Computed values

Task: estimate the DFT-PBE result for Hf3Cr2InGa5 (space group Pmmn).
Answer: formation energy per atom -0.26 eV per atom

Task: estimate the GFN1-xTB (tight binding) result for ordered AlP0.5As0.25Sb0.25 (space group Pmm2) (-2% biaxial strain in the (010) plane).
Answer: strain energy 7.231 meV atom⁻¹ and mean in-plane stress σ∥ (positive = tensile) -2.602 GPa